Task: estimate the HISS result for a near-interface V_O–F complex for SiO2 on Si0.75Ge0.25(001) pseudomorphically strained to Si (0.4 Å into the amorphous SiO2 from interface 1) (remark: one site in one model; its depth differs with its charge; the same calculation in HSE06 missed its lab check).
Answer: transition level above valence band of Si0.75Ge0.25 (+1/0) 0.81 eV